{"formula": "hcp Ru", "case": "(0001) facet, 10.7 Å film", "xc": "PET-MAD-S 1.6 (machine-learned potential)", "E_surf [J/m^2]": 2.75}
{"formula": "Al1 Co1 Cu1", "sg": "I4mm", "case": "(100) facet, 5.7 Å film", "xc": "DFT (PBE)", "E_surf [J/m^2]": 2.03}
{"formula": "phenacite-type Ge3N4", "case": "(0001) facet, 7.7 Å film", "xc": "DFT (r2SCAN)", "E_surf [J/m^2]": 2.29}
{"formula": "Mo2 W3", "sg": "Fmmm", "case": "(010) facet, 4.4 Å film", "xc": "EAM (force field)", "E_surf [J/m^2]": 2.40}
{"formula": "fcc Pd", "case": "(111) facet, 9.1 Å film", "xc": "PET-OMAD-S (machine-learned potential)", "E_surf [J/m^2]": 1.55, "measured": "Pd (fcc, Fm-3m): mean surface energy = 2.1 J/m²"}
{"formula": "C4 Mg3 Ru1", "sg": "Immm", "case": "(100) facet, 5.1 Å film", "xc": "DFT (PBEsol)", "E_surf [J/m^2]": 1.37}
{"formula": "O5 Ta2", "sg": "Cmmm", "case": "(010) facet, 6.5 Å film", "xc": "DFT (PBEsol)", "E_surf [J/m^2]": 0.79}
{"formula": "Fe3Co2", "sg": "R-3m", "case": "(0001) surface, 4.1 Å film", "xc": "EAM (force field)", "E_surf [J/m^2]": 2.19}
{"formula": "MgGeP2", "sg": "I-42d", "case": "(110) surface, 8.2 Å film", "xc": "CHGNet 0.3.0 (machine-learned potential)", "E_surf [J/m^2]": 0.52}
{"formula": "Al2 Cu1", "sg": "Pmmm", "case": "(110) facet, 6.5 Å film", "xc": "AM05", "remark": "doubtful: it includes the strain energy of another functional's geometry", "E_surf [J/m^2]": 1.18}
{"formula": "Ru5Pt", "sg": "Pmmn", "case": "(010) surface, 19.3 Å film", "xc": "DFT (PBEsol)", "E_surf [J/m^2]": 3.33}
{"formula": "Hf1 N3 Ti1 Zr1", "sg": "P3m1", "case": "(11-20) facet, 9.4 Å film", "xc": "optB88-vdW", "remark": "doubtful: it includes the strain energy of another functional's geometry", "E_surf [J/m^2]": 2.89}